We ran DFT-LDA on the (010) surface of CaLaAgSe3 (space group P21/m) (8.3 Å film) (remark: doubtful: it includes the strain energy of another functional's geometry) and found that its surface formation energy is 0.7 J m⁻². We ran HSE on the (110) surface plane of tetragonal ordered Sr<sub>0.5</sub>Ca<sub>2.5</sub>Mg<sub>2</sub> (space group P4/mmm) (11.1 Å film) and found that its electronic DOS in a window of about ±0.2 eV centered on the Fermi energy is 0.844 states/eV per atom. We ran HSE on the (010) surface plane of monoclinic InGa<sub>2</sub>AsSb<sub>2</sub> (space group Cm) (8.6 Å film) and found that its calculated band gap E<sub>g</sub> is 1.4 eV. When a film, in (010) orientation, of Y<sub>2</sub>IrGe (about 8 Å thick (on the ordered crystal's own axes), with Rh for the outermost Ir) is calculated with r²SCAN, the E<sub>vac</sub> − E<sub>F</sub> is 3.5 eV.